Calculated properties

Compound; Space group; Method; Remark; Result; experimental value
RbIBrCl; Cm; DFT-HSE06; -; theoretical energy band gap 2.93 eV; -
Bi4Ti3O12 (BIT); #146; DFT-r2SCAN; -; E_form -2.24 eV per atom; -
Zn4RbSbP2; #166; DFT-r2SCAN; -; volume 22.8 Å³/atom; -
ScC (scandium monocarbide); #12; DFT-r2SCAN; -; "density ρ 3.61 g/cm^3; energy of cohesion 6.36 eV per atom; DOS(EF) 0.297 per eV per atom"; ScC (hexagonal): density 3.577 g/cm³ (X-ray)
TiMgN2; #166; DFT-r2SCAN; -; "m*e along the lightest axis 0.45 m₀; electron effective mass in the heaviest direction 0.58 m₀; DOS effective mass of electrons mde 1.30 m₀; energy of the next band above the CBM at the same k-point, relative to the CBM 2.46 eV; minimum interband spacing to the next-higher band over near-edge electron states 2.33 eV; smallest principal effective mass of holes 0.35 m₀"; -
SmTlS2; #166; r2SCAN+rVV10; 4f levels left out; theoretical energy band gap 1.80 eV; -
La3Sb; #221; r2SCAN+rVV10; -; E_form -0.75 eV per atom; -
Nb3Zr2Se; #129; anisotropic Eliashberg theory in PBEsol; -; critical temperature within the anisotropic Migdal–Eliashberg formalism 10.0 K; -